DFT results

| Formula | Symmetry | Case | Theory | Remark | Result |
|---|---|---|---|---|---|
| W2S3Se | P21/m | sheet, 2 layers | r2SCAN+D3(BJ) | - | computed lowest direct bandgap 1.832 eV |
| Y2Pd2Au | P4/mbm | (100) surface, 14.8 Å film | r²SCAN | - | mean nearest-neighbor separation 2.859 Å; film thickness measured between the outermost atomic centers 14.11 Å; separation of the closest pair of atoms 2.794 Å |
| Fr₂AgAsBr₆ | Fm3̄m | Ba-for-Fr substitution (Ba_Fr), site fraction 1/8 | PBEsol | doubtful | substitution energy -1.67 eV |
| FeU₂S₅ | C2/c | - | BEEF-vdW | - | density of states within about 0.4 eV of the Fermi energy 1.214 states/eV per atom; spin polarisation in the vicinity of the Fermi level 80.15 %; highest spin moment of any atom 1.842 μB |
| AlPtRuTi | P4mm | - | HSE06 | - | density of states within about 0.4 eV of the Fermi energy 0.304 states/eV per atom |
| InCuCoSc | F-43m | neutral Co-on-Sc antisite defect, supercell of 32 atoms | PBEsol | doubtful: the cells may be in different spin or electronic states, so their differences needn't come from the stated change | spin polarisation in the vicinity of the Fermi level -12.86 %; total spin magnetic moment of the cell 2.917 μB; highest spin moment of any atom 1.579 μB |
| Ti<sub>5</sub>GeSb<sub>2</sub>(101) surface | I4/mcm | 11.5 Å slab | BEEF-vdW | doubtful: it includes the strain energy of another functional's geometry | surface energy γ 1.51 J/m^2 |
| Sn<sub>6</sub>Si<sub>5</sub>C | Cm | - | MS-PBEl | - | computed band gap 0.00 eV |